Relaxed structures from a DFT study of interstitial He at the Si core of the 90° Shockley partial in SiC (F-43m)

They can include metastable forms and reference structures, such as a clean host or a free molecule. Learned potentials proposed many of the starting structures, and made any amorphous part.

The defect in the dipole's cell (C288HeSi288), relaxed in r2SCAN:
577
Lattice="15.0888 -15.1411 0.0158 16.9147 15.1411 -0.0209 0 0 12.3218" pbc="T T T"
C 12.054 -10.414 0.011
Si 13.836 -9.778 0.01
C 8.443 -7.883 0.02
C 13.823 -7.883 0.007
Si 15.608 -7.254 0.006
Si 10.242 -7.242 0.006
C 15.646 -5.363 0.005
C 20.927 -5.382 0.005
Si 22.699 -4.787 0.022
Si 6.6 -4.696 0.016
Si 12.093 -4.716 0.004
Si 17.433 -4.734 0.003
C 22.753 -2.901 0.024
C 27.843 -2.917 0.008
C 6.524 -2.805 0.014
C 12.202 -2.824 0.004
C 17.54 -2.845 0.001
Si 2.869 -2.196 0.014
Si 14.039 -2.197 0.004
C 2.611 -0.309 0.032
C 14.301 -0.314 0.005
Si 0.807 0.321 0.004
Si 6.05 0.36 0.013
C 16.281 2.212 -0.002
C 27.267 2.158 0.006
Si 18.082 2.843 -0.005
Si 29.043 2.83 -0.006
Si 12.826 2.899 -0.002
C 18.154 4.734 0.001
C 23.549 4.683 0.03
C 12.868 4.765 0.004
Si 25.352 5.331 0.006
Si 14.63 5.378 0.002
Si 19.951 5.355 0.005
C 9.339 7.241 -0.004
C 14.635 7.255 0.006
C 19.966 7.253 0.003
Si 11.103 7.851 0.019
Si 16.399 7.888 0
Si 21.755 7.888 0.008
C 11.08 9.714 0.047
C 16.361 9.774 -0.003
C 21.729 9.789 -0.001
Si 12.826 10.355 0.006
Si 18.124 10.409 -0.005
C 18.026 12.298 -0.013
Si 14.468 12.907 -0.016
Si 10.92 0.501 0.135
Si 23.544 2.757 0.066
Si 24.522 -2.324 0.17
C 25.056 -0.5 0.606
Si 8.816 0.505 1.156
C 26.589 -0.493 1.317
C 13.051 -12.935 1.547
C 14.738 -10.406 1.549
C 20.03 -10.367 1.528
Si 16.506 -9.771 1.547
C 11.131 -7.887 1.549
C 16.491 -7.885 1.545
C 21.775 -7.882 1.536
Si 12.931 -7.254 1.549
Si 18.262 -7.251 1.543
Si 23.546 -7.294 1.549
C 12.968 -5.352 1.549
C 18.292 -5.369 1.543
Si 20.067 -4.754 1.545
Si 9.368 -4.662 1.511
Si 14.774 -4.73 1.547
C 20.15 -2.869 1.54
C 14.883 -2.837 1.549
C 9.411 -2.733 1.451
Si 11.341 -2.15 1.528
Si 16.7 -2.204 1.54
C 22.173 -0.382 1.489
C 16.941 -0.318 1.527
Si 18.764 0.311 1.498
Si 30.171 0.312 1.512
C 3.259 2.229 1.532
C 13.65 2.22 1.54
C 18.963 2.2 1.528
C 8.45 2.318 1.46
Si 20.796 2.805 1.534
Si 4.981 2.904 1.514
Si 10.201 2.947 1.522
Si 15.427 2.85 1.54
C 15.496 4.737 1.542
C 20.847 4.71 1.543
C 26.244 4.667 1.541
C 10.22 4.795 1.537
Si 6.696 5.402 1.504
Si 11.989 5.381 1.544
Si 17.276 5.369 1.541
C 17.29 7.26 1.541
Si 13.747 7.873 1.547
Si 19.071 7.891 1.541
C 13.712 9.749 1.549
C 19.039 9.787 1.537
Si 15.46 10.395 1.537
Si 20.819 10.431 1.537
C 15.368 12.28 1.525
Si 17.106 12.93 1.525
C 16.884 14.821 1.519
Si 14.813 -12.295 1.55
Si 11.131 -9.804 1.553
Si 7.545 -7.231 1.562
C 23.541 -5.446 1.558
C 7.55 -5.297 1.552
Si 25.291 -4.839 1.625
C 3.823 -2.813 1.558
Si 21.925 -2.272 1.554
Si 26.963 -2.329 1.555
Si 5.609 -2.144 1.572
C 5.335 -0.257 1.61
C 11.76 -0.298 1.588
Si 3.479 0.343 1.562
Si 13.505 0.329 1.558
Si 26.269 2.728 1.553
Si 22.655 5.329 1.569
C 11.988 7.243 1.556
C 22.667 7.253 1.551
C 25.262 -2.995 1.715
C 24.384 2.108 1.657
Si 23.92 0.232 1.87
C 9.095 -0.275 2.884
Si 8.602 -2.101 3.02
C 29.275 -0.336 3.011
Si 21.342 0.269 3.019
Si 27.4 0.265 2.964
Si 7.578 2.95 3.009
C 7.579 4.804 3.038
C 15.714 -12.926 3.089
Si 17.464 -12.286 3.091
C 12.05 -10.422 3.09
C 17.394 -10.402 3.086
Si 13.834 -9.782 3.088
Si 19.149 -9.761 3.079
C 8.442 -7.883 3.099
C 13.824 -7.887 3.087
C 19.131 -7.888 3.082
Si 15.608 -7.256 3.085
Si 20.895 -7.274 3.079
Si 10.237 -7.231 3.085
C 15.647 -5.366 3.085
C 20.903 -5.417 3.084
C 10.258 -5.303 3.073
Si 22.669 -4.846 3.092
Si 12.082 -4.704 3.088
Si 17.433 -4.735 3.083
Si 6.652 -4.636 3.097
C 22.676 -3.02 3.089
C 27.846 -2.903 3.102
C 12.168 -2.805 3.096
C 17.537 -2.848 3.08
C 6.646 -2.667 3.096
Si 2.864 -2.197 3.09
Si 14.028 -2.19 3.09
Si 19.327 -2.224 3.077
C 2.621 -0.306 3.086
C 14.301 -0.307 3.11
C 19.549 -0.335 3.056
Si 0.82 0.323 3.07
Si 10.868 0.349 3.088
Si 16.109 0.324 3.085
C 11.017 2.239 3.057
C 16.288 2.212 3.077
C 21.66 2.157 3.097
C 27.243 2.164 3.065
C 5.822 2.354 3.065
Si 18.089 2.841 3.073
Si 29.032 2.819 3.061
Si 12.792 2.855 3.074
C 12.847 4.736 3.083
C 18.16 4.736 3.078
C 23.546 4.682 3.13
Si 25.352 5.329 3.088
Si 9.342 5.4 3.071
Si 14.619 5.363 3.082
Si 19.957 5.359 3.083
C 14.629 7.245 3.085
C 9.338 7.253 3.081
C 19.977 7.265 3.081
Si 11.107 7.847 3.101
Si 16.396 7.883 3.081
Si 21.771 7.906 3.087
C 11.09 9.699 3.129
C 16.358 9.77 3.077
C 21.762 9.831 3.078
Si 12.825 10.358 3.095
Si 18.122 10.407 3.075
C 18.023 12.296 3.065
Si 14.462 12.917 3.056
Si 6.013 0.503 3.21
Si 23.533 2.758 3.186
Si 24.356 -2.348 3.267
C 23.845 -0.514 3.732
Si 8.11 0.52 4.235
C 22.306 -0.502 4.405
C 26.732 -0.38 4.548
C 8.44 2.328 4.541
C 13.036 -12.938 4.622
Si 14.807 -12.3 4.627
C 14.734 -10.409 4.629
C 20.029 -10.363 4.629
Si 11.149 -9.78 4.63
Si 16.503 -9.774 4.626
C 11.14 -7.872 4.625
C 16.488 -7.887 4.626
C 21.777 -7.88 4.62
Si 18.259 -7.255 4.622
Si 23.546 -7.283 4.637
Si 7.543 -7.23 4.64
Si 12.936 -7.248 4.626
C 12.972 -5.351 4.623
C 18.287 -5.376 4.624
C 23.544 -5.429 4.644
C 7.549 -5.298 4.637
Si 20.061 -4.767 4.623
Si 9.365 -4.664 4.624
Si 14.776 -4.729 4.624
C 20.136 -2.893 4.621
C 3.804 -2.83 4.626
C 14.888 -2.841 4.624
C 9.407 -2.736 4.615
Si 21.907 -2.329 4.611
Si 26.958 -2.272 4.632
Si 16.701 -2.204 4.621
Si 5.573 -2.143 4.632
C 16.943 -0.318 4.62
Si 3.416 0.335 4.645
Si 13.443 0.341 4.645
Si 18.745 0.315 4.603
Si 30.15 0.309 4.57
C 3.253 2.229 4.621
C 13.64 2.223 4.619
C 18.951 2.205 4.617
Si 15.426 2.848 4.616
Si 20.777 2.82 4.621
Si 26.339 2.808 4.638
Si 4.977 2.91 4.618
Si 10.196 2.905 4.594
C 15.494 4.735 4.621
C 20.84 4.721 4.628
C 26.279 4.712 4.623
C 10.217 4.77 4.607
Si 6.698 5.401 4.591
Si 11.985 5.372 4.625
Si 17.276 5.365 4.619
C 11.987 7.236 4.638
C 17.289 7.256 4.62
C 22.664 7.26 4.632
Si 13.747 7.867 4.627
Si 19.069 7.887 4.621
C 13.714 9.742 4.628
C 19.035 9.78 4.615
Si 15.46 10.396 4.616
Si 20.813 10.423 4.616
C 15.366 12.286 4.602
Si 17.105 12.931 4.602
C 16.884 14.824 4.582
Si 25.3 -4.827 4.684
C 25.277 -2.975 4.74
Si 11.3 -2.152 4.65
C 5.163 -0.28 4.677
C 11.583 -0.268 4.69
C 24.557 2.142 4.742
Si 22.648 5.342 4.65
Si 24.988 0.259 4.954
C 7.848 -0.265 5.934
Si 21.515 0.259 6.049
Si 8.327 -2.135 6.076
C 19.636 -0.338 6.102
C 29.358 -0.339 6.126
Si 27.566 0.264 6.082
C 21.691 2.158 6.138
C 5.874 2.259 6.143
C 11.08 2.354 6.149
Si 7.589 2.936 6.096
C 7.579 4.791 6.125
Si 9.345 5.388 6.146
C 18.022 12.297 6.146
Si 14.468 12.908 6.144
C 15.706 -12.927 6.17
Si 17.455 -12.284 6.171
C 12.054 -10.414 6.172
C 17.393 -10.397 6.167
Si 13.836 -9.778 6.171
Si 19.147 -9.743 6.161
C 8.442 -7.88 6.18
C 13.823 -7.882 6.168
C 19.136 -7.869 6.163
Si 15.608 -7.254 6.167
Si 20.906 -7.255 6.161
Si 10.241 -7.239 6.166
C 15.645 -5.363 6.166
C 20.927 -5.382 6.166
C 10.271 -5.326 6.153
Si 22.7 -4.787 6.183
Si 6.599 -4.691 6.177
Si 12.091 -4.714 6.163
Si 17.433 -4.734 6.164
C 22.753 -2.901 6.185
C 27.843 -2.917 6.168
C 6.52 -2.797 6.175
C 12.197 -2.822 6.162
C 17.54 -2.845 6.162
Si 2.863 -2.196 6.17
Si 14.036 -2.196 6.163
Si 19.338 -2.221 6.153
C 2.605 -0.309 6.188
C 14.299 -0.313 6.162
Si 0.804 0.321 6.163
Si 16.097 0.324 6.151
Si 6.047 0.365 6.171
C 16.281 2.212 6.158
C 27.267 2.158 6.167
Si 18.082 2.843 6.155
Si 23.544 2.757 6.227
Si 29.043 2.83 6.155
Si 12.831 2.903 6.159
C 18.154 4.734 6.162
C 23.549 4.683 6.19
C 12.87 4.768 6.165
Si 25.351 5.333 6.167
Si 14.631 5.379 6.163
Si 19.951 5.355 6.166
C 9.34 7.242 6.157
C 14.636 7.256 6.167
C 19.966 7.253 6.164
Si 11.104 7.852 6.18
Si 16.4 7.888 6.161
Si 21.755 7.888 6.17
C 11.08 9.715 6.208
C 16.36 9.774 6.157
C 21.729 9.79 6.16
Si 12.826 10.355 6.167
Si 18.123 10.408 6.154
Si 24.522 -2.324 6.331
Si 10.938 0.509 6.292
C 25.056 -0.5 6.767
Si 8.856 0.525 7.306
C 26.589 -0.493 7.477
C 9.409 -2.729 7.612
C 8.457 2.325 7.621
C 13.051 -12.935 7.708
Si 14.812 -12.295 7.711
C 14.737 -10.406 7.71
C 20.03 -10.367 7.69
Si 11.131 -9.803 7.714
Si 16.505 -9.771 7.708
C 11.13 -7.885 7.709
C 16.491 -7.884 7.706
C 21.775 -7.883 7.697
Si 12.93 -7.253 7.709
Si 18.261 -7.251 7.704
Si 23.546 -7.294 7.71
Si 7.544 -7.229 7.722
C 12.967 -5.351 7.709
C 18.292 -5.369 7.704
C 23.542 -5.446 7.719
C 7.547 -5.296 7.714
Si 20.067 -4.754 7.706
Si 9.364 -4.66 7.671
Si 14.773 -4.729 7.707
C 20.15 -2.869 7.7
C 3.798 -2.825 7.718
C 14.881 -2.836 7.709
Si 21.925 -2.272 7.714
Si 26.964 -2.329 7.716
Si 5.565 -2.168 7.74
Si 16.699 -2.204 7.7
Si 11.342 -2.148 7.688
C 22.172 -0.382 7.65
C 11.768 -0.297 7.749
C 16.939 -0.317 7.687
Si 3.466 0.344 7.72
Si 13.509 0.33 7.719
Si 18.764 0.311 7.659
Si 30.17 0.312 7.672
C 3.255 2.23 7.692
C 13.652 2.221 7.701
C 18.962 2.199 7.689
Si 26.269 2.728 7.714
Si 20.796 2.805 7.695
Si 4.979 2.903 7.675
Si 15.429 2.851 7.701
Si 10.208 2.952 7.683
C 15.497 4.737 7.703
C 20.847 4.709 7.704
C 26.244 4.667 7.701
C 10.222 4.799 7.698
Si 22.654 5.329 7.729
Si 6.696 5.401 7.666
Si 11.992 5.383 7.705
Si 17.275 5.367 7.702
C 11.989 7.245 7.717
C 17.288 7.258 7.702
C 22.666 7.252 7.712
Si 13.747 7.873 7.708
Si 19.068 7.888 7.703
C 13.712 9.75 7.71
C 19.034 9.782 7.698
Si 15.46 10.395 7.698
Si 20.812 10.421 7.699
C 15.367 12.28 7.685
Si 17.104 12.93 7.685
C 16.883 14.821 7.679
Si 25.291 -4.838 7.786
C 5.297 -0.258 7.766
C 24.384 2.108 7.818
C 25.262 -2.995 7.876
He 7.343 -1.038 7.903
Si 23.92 0.232 8.03
C 9.127 -0.273 9.058
Si 27.4 0.265 9.125
C 17.394 -10.402 9.247
Si 13.834 -9.782 9.249
Si 19.149 -9.761 9.241
C 13.823 -7.887 9.247
C 19.131 -7.888 9.243
Si 15.608 -7.256 9.246
Si 20.895 -7.275 9.24
Si 10.236 -7.231 9.246
C 15.646 -5.366 9.245
C 20.903 -5.417 9.245
C 10.257 -5.302 9.234
Si 12.082 -4.703 9.249
Si 17.432 -4.735 9.244
C 17.536 -2.848 9.241
Si 19.327 -2.224 9.238
Si 8.633 -2.122 9.214
C 2.615 -0.308 9.249
C 19.548 -0.335 9.217
C 29.276 -0.336 9.172
Si 0.817 0.322 9.233
Si 16.109 0.324 9.247
Si 21.342 0.269 9.18
C 11.022 2.241 9.22
C 16.288 2.212 9.239
C 27.242 2.164 9.226
C 5.821 2.352 9.226
Si 18.089 2.841 9.234
Si 29.031 2.82 9.222
Si 7.579 2.946 9.171
Si 12.795 2.857 9.236
C 12.848 4.737 9.244
C 18.159 4.734 9.24
C 7.579 4.8 9.2
Si 25.352 5.329 9.249
Si 9.342 5.399 9.233
Si 14.62 5.363 9.243
Si 19.956 5.357 9.244
C 14.628 7.244 9.246
C 9.338 7.252 9.243
C 19.974 7.261 9.242
Si 16.395 7.882 9.242
Si 21.768 7.902 9.248
C 16.356 9.769 9.239
C 21.755 9.821 9.24
Si 18.119 10.404 9.237
C 18.017 12.294 9.228
Si 14.462 12.917 9.218
C 15.712 -12.926 9.25
Si 17.462 -12.286 9.252
C 12.05 -10.421 9.25
C 8.442 -7.883 9.259
Si 22.669 -4.846 9.253
Si 6.644 -4.644 9.266
C 22.676 -3.02 9.25
C 27.846 -2.903 9.264
C 12.168 -2.804 9.258
C 6.625 -2.702 9.276
Si 2.855 -2.199 9.255
Si 14.028 -2.19 9.252
C 14.303 -0.307 9.273
Si 10.882 0.35 9.258
C 21.659 2.157 9.258
Si 23.533 2.758 9.347
C 23.546 4.682 9.291
Si 11.106 7.847 9.263
C 11.089 9.699 9.29
Si 12.825 10.358 9.256
Si 24.356 -2.348 9.428
Si 5.994 0.501 9.372
C 23.845 -0.514 9.893
Si 8.111 0.505 10.397
C 22.305 -0.502 10.566
C 26.732 -0.38 10.71
Si 30.15 0.309 10.732
C 8.437 2.317 10.705
C 16.884 14.824 10.746
C 13.036 -12.938 10.784
Si 14.807 -12.301 10.789
C 14.733 -10.41 10.79
C 20.029 -10.364 10.79
Si 11.149 -9.781 10.791
Si 16.503 -9.774 10.788
C 11.14 -7.873 10.785
C 16.488 -7.887 10.787
C 21.777 -7.881 10.781
Si 18.258 -7.255 10.783
Si 23.546 -7.284 10.798
Si 7.544 -7.234 10.802
Si 12.935 -7.248 10.787
C 12.973 -5.352 10.784
C 18.287 -5.376 10.784
C 23.543 -5.429 10.805
C 7.55 -5.306 10.8
Si 20.061 -4.767 10.783
Si 25.3 -4.827 10.845
Si 9.367 -4.67 10.79
Si 14.776 -4.729 10.785
C 20.136 -2.893 10.781
C 3.798 -2.834 10.789
C 14.888 -2.84 10.785
C 9.419 -2.743 10.798
Si 21.907 -2.329 10.772
Si 26.958 -2.273 10.794
Si 5.569 -2.156 10.796
Si 11.308 -2.153 10.818
Si 16.701 -2.204 10.782
C 5.159 -0.287 10.843
C 16.943 -0.319 10.782
Si 3.414 0.333 10.807
Si 13.446 0.34 10.81
Si 18.745 0.315 10.764
C 3.252 2.228 10.781
C 13.64 2.222 10.781
C 18.951 2.205 10.778
Si 15.426 2.847 10.778
Si 20.777 2.819 10.782
Si 26.339 2.807 10.799
Si 4.977 2.909 10.779
Si 10.194 2.9 10.756
C 15.494 4.735 10.782
C 20.84 4.72 10.789
C 26.279 4.712 10.784
C 10.215 4.766 10.768
Si 22.647 5.34 10.811
Si 6.698 5.399 10.752
Si 11.984 5.37 10.786
Si 17.275 5.365 10.78
C 11.986 7.235 10.799
C 17.288 7.255 10.782
C 22.664 7.258 10.793
Si 13.746 7.867 10.788
Si 19.068 7.885 10.782
C 13.714 9.741 10.789
C 19.033 9.778 10.776
Si 15.459 10.396 10.778
Si 20.81 10.419 10.777
C 15.365 12.285 10.764
Si 17.104 12.931 10.765
C 25.277 -2.975 10.901
C 11.592 -0.269 10.858
C 24.557 2.142 10.903
Si 24.988 0.259 11.115
C 7.826 -0.285 12.113
Si 21.515 0.259 12.21
Si 27.565 0.264 12.243
C 15.707 -12.927 12.331
Si 17.457 -12.286 12.332
C 17.394 -10.398 12.328
Si 19.147 -9.743 12.322
C 19.136 -7.869 12.324
Si 20.906 -7.255 12.321
C 10.274 -5.331 12.316
Si 19.338 -2.221 12.314
Si 8.319 -2.139 12.26
C 19.636 -0.338 12.264
C 29.358 -0.339 12.288
Si 16.098 0.323 12.314
C 21.691 2.158 12.299
C 5.873 2.255 12.303
C 11.073 2.347 12.312
Si 7.587 2.932 12.258
C 7.578 4.789 12.286
Si 9.344 5.386 12.307
